First-principles data

Crystal & Space group & Theory & Total magnetic moment per atom [μB per atom] \\
\hline
brucite (magnesium dihydroxide) & - & rev-vdW-DF2 & 0.00 \\
monoclinic titanium(IV) oxysulfate (TiO(SO$_4$)) & No. 9 & r²SCAN+D4 & 0.00 \\